Calculated properties

Crystal  Case  Functional  Remark  Onset of the O K-edge absorption (where the cross-section reaches 0.25 Mb) [eV]  Centroid of the O K-edge absorption (over 528 to 548 eV) [eV]  Peak energy of the O K-edge absorption (1st of 3 peaks) [eV]  Peak energy of the O K-edge absorption (2nd of 3 peaks) [eV]  Peak energy of the O K-edge absorption (3rd of 3 peaks) [eV]
amorphous InGaZnO4 of low density (5.24 g/cm³)  O atom (neighbours Ga at 1.84 Å (which has 4 O), Zn at 1.94 Å (4 O), In at 2.08 Å (5 O); 3.29 Å from the defect) at an O vacancy (charge 0; the missing O was bonded to 1 In, 1 Ga and 1 Zn; nearest metals Zn at 1.6 Å, Ga at 1.8 Å, In at 2.5 Å, Zn at 2.6 Å and In at 3.1 Å), 1 eV broadening, energy scale calibrated to ZnO's measured peak  r2SCAN with a full core hole  such values missed their lab check; a learned potential made the glass  532.17  538.29  533.3  536.1  542.2